Calculated properties

| compound | symmetry | method | remark | result |
|---|---|---|---|---|
| GaAuO2 | R-3m, rhombohedral | HSE06 hybrid DFT | - | calculated min. direct gap 2.98 eV; calculated band-gap energy (incl. SOC) 0.95 eV |
| KBaVO6Se | Pbcm, orthorhombic | HSE06 hybrid DFT | - | calculated min. direct gap 3.23 eV; calculated band-gap energy (incl. SOC) 3.20 eV |
| potassium bismuthate (KBiO3) | Pn-3, cubic | HSE06 hybrid DFT | - | calculated min. direct gap 2.22 eV; volumetric mass density 5.88 g/cm3 |
| Be8CaN6 | C2/m, monoclinic | r²SCANh | - | calculated min. direct gap 4.02 eV; volumetric mass density 2.94 g/cm3; decomposition energy ΔEd (compound minus competing phases) 60 meV per atom |
| ZrFeTe | F-43m, cubic | HSE06 hybrid DFT | - | calculated min. direct gap 2.57 eV; calculated band-gap energy (incl. SOC) 1.78 eV |
| ordered GeTe0.5Se0.5 | P6_3mc, hexagonal | HSE06 hybrid DFT | - | calculated min. direct gap 1.00 eV; calculated band-gap energy (incl. SOC) 0.37 eV |
| PbGa2O4 | Ama2 | HSE06 hybrid DFT | - | calculated min. direct gap 4.80 eV; calculated band-gap energy (incl. SOC) 4.54 eV |
| IrGa2Cu3O6 | P6_3/mcm, hexagonal | HSE06 hybrid DFT | - | calculated min. direct gap 2.53 eV |
| NaHoGe2Te4 | Pbam | HSE06 hybrid DFT | 4f levels left out | calculated min. direct gap 1.17 eV; calculated band-gap energy (incl. SOC) 1.14 eV |
| Ga9Na7S16 | P1, triclinic | HSE06 hybrid DFT | - | calculated min. direct gap 3.26 eV; calculated band-gap energy (incl. SOC) 3.03 eV |
| K2N2O5 | P1, triclinic | HSE06 hybrid DFT | - | calculated min. direct gap 4.58 eV |
| MoRhYO6 | Pna2_1, orthorhombic | HSE06 hybrid DFT | - | calculated min. direct gap 1.97 eV |
| perovskite strontium hafnium sulfide | Pnma, orthorhombic | HSE06 hybrid DFT | - | calculated min. direct gap 2.31 eV |
| CuLaTeS | P2_1/c, monoclinic | HSE06 hybrid DFT | - | calculated min. direct gap 1.05 eV; calculated band-gap energy (incl. SOC) 0.84 eV |
| SnLa2F8 | R-3m, rhombohedral | HSE06 hybrid DFT | - | calculated min. direct gap 5.01 eV |
| SnGe3O8 | Immm | HSE06 hybrid DFT | - | calculated min. direct gap 3.28 eV |
| ZnAl2SiN4 | Pmc21 | HSE06 hybrid DFT | - | calculated min. direct gap 5.28 eV |
| CaAl2ThO6 | P21/m | HSE06 hybrid DFT | - | calculated min. direct gap 6.39 eV; calculated band-gap energy (incl. SOC) 6.30 eV |
| Al2YbO4 | P2_1, monoclinic | HSE06 hybrid DFT | - | calculated min. direct gap 1.67 eV; calculated band-gap energy (incl. SOC) 1.07 eV; volumetric mass density 5.26 g/cm3 |
| ScI4 | P-1, triclinic | vdW-DF-cx | - | calculated min. direct gap 1.50 eV |
| BiLaCaO2F4 | I4mm, tetragonal | PBE0 | - | calculated min. direct gap 5.97 eV; volumetric mass density 6.05 g/cm3; decomposition energy ΔEd (compound minus competing phases) 26 meV per atom |
| Ag3AuIn2(SO4)6 | P-1 | r²SCANh | - | calculated min. direct gap 1.75 eV; volumetric mass density 4.45 g/cm3; decomposition energy ΔEd (compound minus competing phases) 21 meV per atom |
| Sc2Mg3N4 | P-3m1, trigonal | HSE06 hybrid DFT | - | calculated min. direct gap 2.49 eV |
| SnKP | R3m, rhombohedral | HSE06+D3 | - | calculated min. direct gap 2.06 eV; calculated band-gap energy (incl. SOC) 1.60 eV; volumetric mass density 3.73 g/cm3; decomposition energy ΔEd (compound minus competing phases) 35 meV per atom |